DFT results

PBE run on Ta3Hf4 in Imm2 finished: atomic volume = 20.7 Å3/atom
vdW-DF-C09 run on TiHfSr2O6 in Amm2 (remark: doubtful) finished: electron effective mass m* = 1.98 m0